Computed values

According to r2SCAN with semicore states, a Zn atom (bonded to 4 O at 1.89 to 2.10 Å) in underdense amorphous InGaZnO4 of density 4.75 g/cm³ (non-defective cell, melt-quench realization 5) (remark: such values missed their lab check; a learned potential made the glass) has a C_Q(⁶⁷Zn) of -27.8 MHz.